With BSE on r2SCAN, we obtain for BF<sub>6</sub>P (space group P1, no. 1) a P K-edge linear dichroism of 1.88 Mb and an energy of the first P K-edge peak below the conduction band minimum (BSE) of 7.0 eV.

Calculations on CuPt-ordered Ga2AsP (space group R3m) with BSE on r2SCAN yield a P K-edge linear dichroism of 0.05 Mb and an energy of the first P K-edge peak below the conduction band minimum (BSE) of -0.5 eV.